DFT results

Within DFT-HSE06, As on S's site in Zn4SeS3 (P-43m) (an ordered alloy) is found to have an As–Se nearest-neighbour bond length for charge +2 of 2.43 Å, an As off-site displacement, q = +2 of 0.75 Å, an As–Zn nearest-neighbour bond length for charge +1 of 2.52 Å, an As off-site displacement, q = +1 of 0.01 Å, an As–Zn nearest-neighbour bond length for charge 0 of 2.39 Å and an As off-site displacement, q = 0 of 0.08 Å. Within DFT-r2SCAN, As_i in ordered Mg0.125Zn0.875Se (No. 216) (atomically ordered alloy) (remark: the guest may have taken a host atom's site) is found to have an As–Se nearest-neighbour bond length for charge +3 of 2.41 Å.